Simulation summary

compound & space group & system & method & remark & result & experiment \\
\hline
MnCuGa & P63/mmc & - & r2SCAN meta-GGA & - & net magnetic moment μ 1.20 μB per atom & - \\
InGa3Sb4 & I-42m, no. 121 & - & PET-OMAD-S+D3(BJ) (machine-learned potential) & - & VRH shear modulus G 24.38 GPa; isotropic Young's modulus in the Voigt–Reuss–Hill (VRH) scheme 62.99 GPa; C11 71.28 GPa; C12 40.57 GPa; C13 39.84 GPa; C33 70.44 GPa & - \\
SrAu2AgGe & Imm2, no. 44 & - & DFT (PBEsol) & - & volume per atom 21.5 Å³/atom & - \\
Zr2TaN3 & Immm, no. 71 & - & DFT (PBEsol) & - & isotropic aggregate V_P 7.154 km/s; isotropic aggregate V_S 3.997 km/s; Debye characteristic temperature from elastic data 590.6 K & - \\
Y4AsN3 & Pm-3m, no. 221 & - & vdW-DF2 & - & K_0 111 GPa & - \\
MgYAu2Cd2 & P-3m1 & +0.5% biaxial strain in the (0001) plane & MS-PBEl & - & electronic DOS in a window of about ±0.2 eV centered on the Fermi energy 0.447 states/eV per atom; strain energy 0.950 meV atom⁻¹; average in-plane stress (tensile positive) 1.023 GPa & - \\
Pb3CdSn2Te6 & Amm2, no. 38 & - & DFT (PBEsol) & - & E_form -0.31 eV/atom & - \\
HfAuAl & P-6m2, no. 187 & - & DFT (PBEsol) & - & E_form -0.58 eV/atom & - \\
Zn2SiO4 & Fd-3m & - & r2SCAN meta-GGA & - & lowest ω_opt(Γ) (< 0 if imaginary) 99.10 cm⁻¹ & - \\
Rb2Zn2OSe2 & C2/m & -1% uniaxial strain along [100] & DFT (PBEsol) & without LO-TO splitting & maximum zone-center phonon frequency (no LO-TO splitting) 649 cm⁻¹ & - \\
PbLa2SnO6 & R3 & - & DFT (PBEsol) & - & electron effective mass m* 1.58 m0 & - \\
K2TlCl3 & Immm, no. 71 & +1% biaxial strain in the (100) plane & DSH & - & calculated electronic band gap 6.58 eV & - \\
Zn3V2O8 & P-1 & - & AM05 & doubtful: it includes the strain energy of another functional's geometry & E_form -1.88 eV/atom & - \\
LiHfIrSi & F-43m & - & DFT (PBEsol) & - & E_form -0.83 eV/atom & - \\
Ca6ZrSe8 & Fm-3m, no. 225 & - & DD-r2SCANH & - & calculated electronic band gap 3.16 eV & - \\
Al2S3 (aluminium sulphide) & C2/m, no. 12 & -3% biaxial strain in the (001) plane, other dimensions held & DD-RSH-CAM & - & calculated electronic band gap 4.00 eV & unstrained Al2S3 (α, P61): band gap = 4.1 eV (300 K) \\
BaSr3Mg2As4 & Cm, no. 8 & - & DFT (PBEsol) & - & directionally averaged hole effective mass (harmonic mean) 0.377 m0; VRH shear modulus G 24.45 GPa; isotropic Young's modulus in the Voigt–Reuss–Hill (VRH) scheme 61.17 GPa; ν (Hill average) 0.251; isotropic aggregate V_P 4.143 km/s & - \\
Mg3Pb4S7 & R-3m, no. 166 & +0.75% uniaxial strain along [0001] & r2SCAN meta-GGA & - & average transverse strain -0.244 % & - \\
BaMgPd2Zn2 & P-3m1, no. 164 & - & WC & - & calculated electronic band gap 0.00 eV & - \\
Sc3Pb2 & R-3m, no. 166 & - & HSE06 hybrid DFT & - & calculated electronic band gap 0.00 eV & - \\
TaTiWSi6 & Fmm2, no. 42 & - & rSCAN & - & electronic DOS in a window of about ±0.2 eV centered on the Fermi energy 0.244 states/eV per atom & - \\
La3In2Ga & P-3m1, no. 164 & - & r2SCAN meta-GGA & - & volume per atom 29.6 Å³/atom & - \\
YTaN2O & Pmc21 & - & WC & - & volume per atom 12.5 Å³/atom & - \\
Hf2SSe2Te & P3m1, no. 156 & - & rVV10 & - & electronic DOS in a window of about ±0.2 eV centered on the Fermi energy 0.232 states/eV per atom; VRH shear modulus G 21.34 GPa; isotropic Young's modulus in the Voigt–Reuss–Hill (VRH) scheme 53.01 GPa; C11 101.3 GPa; C12 21.23 GPa; C13 12.40 GPa & - \\